## tetragonal CoNiCa<sub>2</sub>O<sub>6</sub> in No. 87
r2SCAN+U results
logarithmic volume derivative of the magnetic moment: 1.74
bulk modulus under hydrostatic loading: 147 GPa

## triclinic W<sub>2</sub>AlCoO<sub>8</sub> in No. 2
r2SCAN+U results
logarithmic volume derivative of the magnetic moment: 0.26
bulk modulus under hydrostatic loading: 190 GPa

## rhombohedral AlPt<sub>2</sub>Ba<sub>2</sub> in No. 166
r2SCAN+rVV10 results
logarithmic volume derivative of the magnetic moment: -3.29
bulk modulus under hydrostatic loading: 21.5 GPa

## trigonal AlCo<sub>3</sub>Fe<sub>5</sub>Nb<sub>3</sub> in No. 156
r2SCAN results
logarithmic volume derivative of the magnetic moment: 1.43
bulk modulus under hydrostatic loading: 170 GPa

## tetragonal Rh<sub>5</sub>Fe<sub>2</sub>W in No. 139
r2SCAN results
logarithmic volume derivative of the magnetic moment: 0.59
bulk modulus under hydrostatic loading: 254 GPa

## trigonal AlFe<sub>8</sub>Nb<sub>3</sub> in No. 156
r2SCAN results
logarithmic volume derivative of the magnetic moment: 1.41
bulk modulus under hydrostatic loading: 162 GPa

## orthorhombic Ru<sub>5</sub>CrV<sub>6</sub> in No. 71
r2SCAN results
logarithmic volume derivative of the magnetic moment: 5.61
bulk modulus under hydrostatic loading: 227 GPa

## tetragonal MgLaSr<sub>2</sub> in No. 99
r2SCAN results
logarithmic volume derivative of the magnetic moment: 0.23
bulk modulus under hydrostatic loading: 18.0 GPa

## tetragonal MoV<sub>2</sub>Nb in No. 123
r2SCAN results
logarithmic volume derivative of the magnetic moment: 10.9
bulk modulus under hydrostatic loading: 187 GPa

## Sr3CoFe2O9 in C2/m
r2SCAN+U results
logarithmic volume derivative of the magnetic moment: 0.27
bulk modulus under hydrostatic loading: 149 GPa

## rhombohedral Co<sub>9</sub>Nb<sub>2</sub>Y in No. 166
r2SCAN results
logarithmic volume derivative of the magnetic moment: 1.11
bulk modulus under hydrostatic loading: 162 GPa

## orthorhombic FeMn<sub>2</sub>B<sub>2</sub> in No. 65
r2SCAN results
logarithmic volume derivative of the magnetic moment: 1.14
bulk modulus under hydrostatic loading: 212 GPa

## monoclinic Sn<sub>2</sub>MnTe<sub>4</sub> in No. 12
r2SCAN+rVV10 results
logarithmic volume derivative of the magnetic moment: 0.38
bulk modulus under hydrostatic loading: 38.3 GPa

## orthorhombic AlMnCa<sub>2</sub>Se<sub>5</sub> in No. 36
r2SCAN results
logarithmic volume derivative of the magnetic moment: 0.26
bulk modulus under hydrostatic loading: 44.1 GPa

## tetragonal PtRu<sub>4</sub>V<sub>5</sub> in No. 123
r2SCAN results
logarithmic volume derivative of the magnetic moment: 3.92
bulk modulus under hydrostatic loading: 222 GPa

## tetragonal Ir<sub>2</sub>Fe in No. 139
r2SCAN results
logarithmic volume derivative of the magnetic moment: 1.17
bulk modulus under hydrostatic loading: 277 GPa

## Mg2FeRh4Ge in P4/mmm
r2SCAN results
logarithmic volume derivative of the magnetic moment: 0.32
bulk modulus under hydrostatic loading: 179 GPa

## Mn2Pd6Ag in C2/m
r2SCAN results
logarithmic volume derivative of the magnetic moment: 0.27
bulk modulus under hydrostatic loading: 152 GPa

## cubic Fe<sub>3</sub>ScC in No. 221
r2SCAN results
logarithmic volume derivative of the magnetic moment: 2.29
bulk modulus under hydrostatic loading: 109 GPa

## Fe9Ge in C2/m
r2SCAN results
logarithmic volume derivative of the magnetic moment: 0.63
bulk modulus under hydrostatic loading: 172 GPa

## tetragonal Ir<sub>2</sub>MnNb in No. 123
r2SCAN results
logarithmic volume derivative of the magnetic moment: 1.52
bulk modulus under hydrostatic loading: 219 GPa

## orthorhombic FeDyC<sub>2</sub> in No. 38
r2SCAN results
remark: 4f moments left out
logarithmic volume derivative of the magnetic moment: 1.70
bulk modulus under hydrostatic loading: 145 GPa

## tetragonal InFeSc<sub>2</sub> in No. 123
r2SCAN results
logarithmic volume derivative of the magnetic moment: 1.31
bulk modulus under hydrostatic loading: 77.3 GPa

## tetragonal NbPtMgO<sub>6</sub> in No. 102
r2SCAN results
logarithmic volume derivative of the magnetic moment: 0.44
bulk modulus under hydrostatic loading: 189 GPa